Computed values

HfMoO4 (hafnium molybdenum oxide) in Cmmm, (100) surface plane, d_slab = 13.4 Å / HSE06 / total magnetic moment per atom: 0.33 Bohr magnetons per atom
Ru-Al compound RuAl6 in Cmcm, Co(Ru), sublattice concentration 1/4 / optB88-vdW (remark: doubtful: it includes the strain energy of another functional's geometry) / substitution energy E_sub: 0.96 eV
RuPdAs (ruthenium palladium arsenide) in F-43m / HSE06 / bulk modulus K: 204 GPa
Na2Nb2Se3S in P3m1, v(S)^{×}, periodic cell with 32 atoms / DD-RSH-CAM / computed largest eigenvalue gap in the neighborhood of the Fermi level: 0.771 eV / computed occupied-unoccupied gap: 0.771 eV
AuGaTe3 (gold gallium telluride) in P-1, (010) surface plane, d_slab = 12.8 Å / LDA (remark: doubtful) / work function Φ: 4.82 eV
TaPt4 in I4/m / PBEsol (remark: without LO-TO splitting) / ω_max(Γ): 157 1/cm
MnPdO4 (manganese palladium oxide), Cl(O) (next to 2 Mn and 1 Pd) in a sheet, sublattice concentration 1/24 / r2SCAN (remark: not the ground state) / a: 2.973 Å / b-axis length: 5.130 Å / thickness between the outermost atoms: 2.664 Å / mean dopant-site bond length (CN = 3): 2.418 Å / ΔA_atom/A_atom: 1.425 %
Fe5NiB6 in Amm2, neutral Fe vacancy (site 1 of 3), 36-atom cell, from the pure elements / HSE06 (remark: doubtful: it includes the strain energy of another functional's geometry) / ΔE_f: 1.31 eV